Q: What does DFT (r2SCAN) give for an In atom (bonded to 5 O; 3.66 Å from the defect) at an O vacancy (charge 0; the missing O was bonded to 3 In and 1 Ga; nearest metals In at 1.5 Å, In at 2.1 Å, In at 2.4 Å, Ga at 2.8 Å and In at 3.7 Å) in a-InGaZnO4 cooled at a rate of 270 × 10¹² K/s (remark: not checked against measurements; a learned potential made the glass; with the core hole its sign may differ)?
A: The initial-state chemical shift of the In 1s binding energy from its mean in the defect-free film is -0.27 eV and the initial-state In 1s core-level binding energy shift relative to the same atom in the defect-free structure is -0.07 eV.

Task: estimate the DFT (r2SCAN) result for an In atom (neighbours O at 2.00, 2.09, 2.15, 2.17 and 2.20 Å; nearest metal Ga at 2.82 Å) in amorphous In-Ga-Zn oxide (In:Ga:Zn = 3:2:1) (defect-free, quenched sample 1) (remark: not checked against measurements; a learned potential made the glass).
Answer: initial-state chemical shift of the In 1s binding energy from its mean in the defect-free film 0.03 eV

Q: What does DFT (r2SCAN) give for an In atom (bonded to 5 O; 3.79 Å from the defect) at an O vacancy holding one H (charge +1; as H on metal; the missing O was bonded to 2 In and 2 Ga; nearest metals Ga at 1.8 Å, Ga at 2.1 Å, In at 2.5 Å, In at 2.5 Å and Zn at 3.2 Å) in amorphous InGaZnO_x (In/Ga/Zn molar ratio 4/2/3) (remark: not checked against measurements; a learned potential made the glass; without the cell's charged background, about 0.2 eV higher per unit of positive charge; with the core hole its sign may differ)?
A: The initial-state chemical shift of the In 1s binding energy from its mean in the defect-free film is -0.23 eV and the initial-state In 1s core-level binding energy shift relative to the same atom in the defect-free structure is -0.12 eV.

Task: estimate the DFT (r2SCAN) result for an In atom (bonded to 6 O; 3.34 Å from the defect) at interstitial H (charge -1; as H on metal; nearest metals In at 1.8 Å, In at 1.9 Å, Zn at 3.1 Å, In at 3.3 Å and Ga at 3.3 Å) in amorphous In-Ga-Zn oxide (In:Ga:Zn = 4:1:1) (remark: not checked against measurements; a learned potential made the glass; usually not the lowest form at this charge; without the cell's charged background, about 0.2 eV higher per unit of positive charge; with the core hole its sign may differ).
Answer: initial-state chemical shift of the In 1s binding energy from its mean in the defect-free film -0.13 eV and initial-state In 1s core-level binding energy shift relative to the same atom in the defect-free structure 0.01 eV